DFT results

compound & symmetry & system & theory & remark & result \\
\hline
Hf2GaO & P63/mmc & - & HSE06 & - & C$_{33}$ 239.5 GPa; C$_{44}$ 95.40 GPa; Poisson's ratio (Voigt–Reuss–Hill average) 0.267; longitudinal acoustic velocity (polycrystalline average) 4.820 km/s; polycrystalline transverse sound velocity 2.719 km/s; θ$_D$^el 362.8 K \\
Rh$_5$Ni & No. 123 & - & r²SCAN & - & volume 13 Å^3/atom \\
MoReSi & P-62m & - & PBEsol & - & lowest optical phonon frequency at Γ (imaginary shown as negative) 93.13 1/cm \\
Cu$_3$S$_2$Se & No. 160 & - & PBEsol & - & compression modulus 90 GPa \\
BaAl2O4 & Ama2 & - & PBEsol & without LO-TO splitting & maximum zone-center phonon frequency (no LO-TO splitting) 920 1/cm \\
MgZr$_3$ & No. 25 & - & HSE06 & - & calculated energy band gap 0.0 eV \\
Hf$_2$MoPt & No. 225 & - & sX-LDA & - & calculated energy band gap 0.0 eV \\
SrMgTaPt$_2$ & No. 119 & - & MACE-MPA-0 (machine-learned potential) & - & C$_{44}$ 27.81 GPa; Poisson's ratio (Voigt–Reuss–Hill average) 0.332; longitudinal acoustic velocity (polycrystalline average) 3.342 km/s; polycrystalline transverse sound velocity 1.677 km/s; θ$_D$^el 200.0 K \\
NaTbO2 & I41/amd & -0.5% biaxial strain in the (001) plane & HISS & - & volume 14 Å^3/atom \\
LiNbSe$_3$ & No. 161 & - & MACE-MPA-0 (machine-learned potential) & - & ΔE$_f$ -0.7 eV/atom \\
Zr$_4$InN$_2$S & No. 187 & cell parameters taken from Zr$_4$InC$_2$S & PBEsol & - & resistivity ρ at 300 K 34 μΩ·cm \\
ZrAu$_6$Al & No. 123 & - & r²SCAN & - & ΔE$_f$ -0.2 eV/atom \\
Ti$_2$AgAl$_3$ & No. 65 & -0.75% (010) biaxial strain & r²SCAN & - & average DOS within approximately ±0.2 eV of the Fermi level 0.447 states/eV per atom; energy difference ΔE with respect to the unstrained lattice 1.206 meV atom⁻¹; mean biaxial stress (tension positive) -1.670 GPa \\
Cu3Au-type CrPt$_3$ & - & +0.75% (110) biaxial strain & r²SCAN & - & lowest optical phonon frequency at Γ (imaginary shown as negative) 115.1 1/cm \\
V3N & P6322 & on the lattice of Co3N & PBEsol+DMFT & - & maximum long-time d-shell magnetic moment in the paramagnetic phase 0.168 μ_B; largest instantaneous d-shell magnetic moment 1.791 μ_B; ratio of the quasiparticle effective mass to the band mass 1.237 \\
InGa$_2$AlSb$_4$ & No. 111 & -1% (001) biaxial strain & CAM-B3LYP & - & volume 30 Å^3/atom \\
MoFe$_5$ & No. 12 & - & PBEsol & - & volume 12 Å^3/atom \\
AgCd$_2$AlSe$_4$ & No. 121 & - & N12 & - & direction-averaged hole mass m$_h$ (harmonic mean) 0.350 mₑ; G$_{Hill}$ 17.90 GPa; modulus of elasticity (Hill average) 48.15 GPa; C$_{11}$ 68.20 GPa; C$_{12}$ 44.20 GPa \\
W$_4$Ag & No. 139 & - & r²SCAN & - & lattice parameter along the a axis 3.243 Å; lattice parameter c 15.45 Å; ρ 17.24 g/cm3; mean nearest-neighbour distance 2.705 Å \\
CoIrNi$_4$Cu$_2$ & No. 139 & - & PBEsol & - & compression modulus 223 GPa \\
AuPdSn & No. 216 & - & r²SCAN & - & volume 21 Å^3/atom \\
ScAgCuAl & No. 216 & - & rMS-RPBEl & - & volume 16 Å^3/atom \\
VPd & No. 123 & - & r²SCAN & - & ρ 9.418 g/cm3; mean nearest-neighbour distance 2.666 Å; lattice parameter along the a axis 2.666 Å; lattice parameter c 3.904 Å; ⟨d⟩ from the Pd site to its 12 NNs 2.698 Å \\
Hg$_2$BC$_2$ & No. 139 & - & optB86b-vdW & - & volume 14 Å^3/atom \\